DFT results

According to DFT-PBEsol, diffusion of interstitial Ni in cubic BAs in #216 (path: the lowest for long-range travel, charge 0) (remark: not checked against measurements) has a hydrostatic component of the migration elastic dipole, saddle vs orientation-averaged minimum, positive for lattice expansion of 0.60 eV.